Simulation summary

r²SCAN + Landauer transport gives aluminum in place of ruthenium at an asymmetric 52.2° Σ75 (3 -4 0)/(2 -11 10) grain boundary in RuAl with the CsCl structure (3.0 antisites per square nanometer, most stable of the structures examined) (remark: this method missed its lab check on pure metals' clean boundaries; includes any change in the boundary's own structure) an additional specific resistance due to the solute of 0.72 fΩ m².

LAK + Landauer transport predicts that interstitial F at the Σ5 (210)[001] symmetric tilt grain boundary in CsCl-type NiAl (1.36 solute atoms per nm²) (remark: the same calculation in r2SCAN missed its lab check on pure metals' clean boundaries; may not be converged) has an additional specific resistance due to the solute of 0.151 fΩ m², an area-normalized resistance of 1.00 fΩ m², a mean electron reflection probability of 50.4 % and an area-normalized Landauer conductance of 0.5028 ×10¹⁵ S/m².